DFT results

With r²SCAN, we obtain for Sc_Ta in TaMoN (P4/nmm) (1 out of 8) a cell parameter a of 3.087 Å, a lattice parameter c of 7.794 Å, an average nearest-neighbor distance at the 5-coordinate dopant site of 2.232 Å and a volume change per atom of 0.389 %.

Calculations on Mg3ScRu2Ir2Zn4 (Cm) with r²SCAN yield a mass density of 8.942 g cm⁻³, an average nearest-neighbor distance ⟨dNN⟩ of 2.643 Å, a cell parameter a of 6.362 Å, a cell length b of 8.555 Å, a lattice parameter c of 6.780 Å and a conventional-cell β of 103.6 deg.

With r²SCAN, we obtain for a (001)-oriented WIr8 surface (I4/mmm) (5.8 Å thick) a surface energy σ of 3.45 J/m².

With r²SCAN, we obtain for V_Ga× in Fe3GaSn2 (P6/mmm) (simulation box of 36 atoms) (remark: doubtful: the moment doesn't fit the electron count, so bands are partly filled on this k-mesh) a total magnetic moment per cell of 1.426 μB and a maximum spin magnetic moment on a single atom of 2.645 μB.

With HSE06, we obtain for GaBAs2 (P3m1) a calculated largest eigenvalue gap in the neighborhood of the Fermi level of 0.740 eV and a calculated E_LUMO − E_HOMO of 0.740 eV.

Calculations on Sb_Te in Ba2AgCuTe2F2 (P-4m2) (1 out of 8) with SCAN+rVV10 yield a calculated largest eigenvalue gap in the neighborhood of the Fermi level of 1.448 eV and a calculated E_LUMO − E_HOMO of 0.000 eV.

With PBEsol, we obtain for BaNi2Si (Pmmn) a calculated band gap of 0.00 eV.

Calculations on a neutral As-on-P antisite in Ca3As2P (P-62m) (36-atom cell, from the pure elements) with PET-OMat-S (machine-learned potential) yield an E_f of 0.11 eV.

With rVV10+SOC, we obtain for Na_Ca in CaRhAl5 (P4/mmm) (1 out of 4) (remark: doubtful: it includes the strain energy of another functional's geometry) a substitutional energy of 1.52 eV.

With PBEsol, we obtain for Co2Al (Cmmm) an average DOS within approximately ±0.2 eV of the Fermi level of 0.977 states/eV per atom, a spin polarization ratio near the Fermi energy of -45.16 % and a maximum spin magnetic moment on a single atom of 1.696 μB.

Calculations on a (001)-oriented V3WCr surface (C2/m) (5.8 Å thick) with HSE06 (remark: doubtful: it includes the strain energy of another functional's geometry) yield a surface energy σ of 3.17 J/m².

Calculations on a freestanding sheet of MnTa2F12 (P-1) (1-layer) with SOGGA (remark: doubtful: it includes the strain energy of another functional's geometry) yield a ΔEf of -3.00 eV/atom.